- VCrSe₂ (space group #12), under biaxial strain of +2% in the (001) plane: PBE unit-cell parameter a 6.362 angstrom, lattice parameter b 3.943 angstrom, unit-cell parameter c 5.882 angstrom, ρ_calc 5.875 g/cc, average nearest-neighbor distance 2.584 angstrom, shortest Se–neighbor distance in the first coordination shell 2.569 angstrom
- ordered Ge₀.₅Si₂.₅N₄ (space group #6), under biaxial strain of -0.75% in the (100) plane: LDA unit-cell parameter a 7.660 angstrom, lattice parameter b 2.902 angstrom, unit-cell parameter c 7.606 angstrom, ρ_calc 3.668 g/cc, average nearest-neighbor distance 1.729 angstrom, shortest Ge–neighbor distance in the first coordination shell 1.783 angstrom
- Mo₃ReS₄Se₄ (space group #156), at 4 GPa: PBE+D3(BJ) unit-cell parameter a 3.157 angstrom, unit-cell parameter c 23.91 angstrom, ρ_calc 7.387 g/cc, average nearest-neighbor distance 2.437 angstrom
- LiInHf₂O₆ (space group #146), +1% [0001] uniaxial strain: PBEsol unit-cell parameter a 5.366 angstrom, unit-cell parameter c 14.58 angstrom, ρ_calc 7.872 g/cc, average nearest-neighbor distance 2.042 angstrom, shortest O–neighbor distance in the first coordination shell 2.020 angstrom, maximum first-shell O–neighbour separation r_max 2.246 angstrom